Al5InAs5Sb (space group Cm), uniaxial strain ε = +1.6% along [010]
functional: HSE06 hybrid DFT
calculated lowest direct bandgap: 1.759 eV
elastic strain energy: 1.970 meV per atom
uniaxial stress (tension positive): 1.605 GPa

GaAl3BP5 (space group R3m)
functional: HSE06 hybrid DFT
calculated lowest direct bandgap: 1.853 eV

SnSi4 (space group I-4m2), -2% biaxial strain in the (001) plane
functional: HSE06 hybrid DFT
calculated lowest direct bandgap: 0.902 eV

Ti4PbO9 (space group C2)
functional: evGW@r2SCAN
calculated lowest direct bandgap: 5.796 eV